First-principles data

## Al2B2N3As [No. 25]
PBE+D3(BJ) results
effective mass of electrons: 0.31 mₑ

## In4TeSe2S [R3m], -2.25% biaxial strain in the (0001) plane
r²SCAN results
effective mass of electrons: 0.12 mₑ

## Ga4P2AsSb [No. 8]
mBJ results
effective mass of electrons: 0.12 mₑ

## yttrium scandium aluminum nitride YSc2Al3N6 [No. 38]
GGA-PBEsol results
effective mass of electrons: 0.37 mₑ

## Al2Ga2SbAs3 [No. 115]
SCAN results
effective mass of electrons: 0.09 mₑ

## Ag2CaGeO4 [No. 121]
r²SCAN results
effective mass of electrons: 0.30 mₑ

## strontium lead zirconium oxide SrPbZr2O6 [No. 121]
GGA-PBE results
remark: doubtful
effective mass of electrons: 0.50 mₑ

## Nb2BiTaLi4O12 [No. 146], uniaxial strain ε = -3% along [0001]
GGA-PBEsol results
effective mass of electrons: 2.35 mₑ

## MgAl2ZrO6 [P4/mmm]
GGA-PBEsol results
remark: doubtful
effective mass of electrons: 0.66 mₑ

## barium calcium hafnium oxide BaCaHf2O6 [No. 225]
PBEsol+U results
effective mass of electrons: 0.48 mₑ

## anatase titanium dioxide
mBJ results
effective mass of electrons: 0.84 mₑ
experimental value: electron mass 1 m_e (anatase, single crystal)

## Ge2CO6 [No. 21], at the lattice parameters of Si2CO6
PW91 results
effective mass of electrons: 0.52 mₑ